r2SCAN on HSE06 geometries gives a bromine dopant on an oxygen site (Br_O) in bixbyite In2O3 (Ia-3, #206) (charge +2, spin 1/2, about C1 symmetry, nucleus: In with 6 O at 2.11 to 2.27 Å, 2.27 Å from the atom with the most spin) a CQ(¹¹⁵In) of 144 MHz and an atomic spin population (Voronoi partitioning) of -0.005 electrons.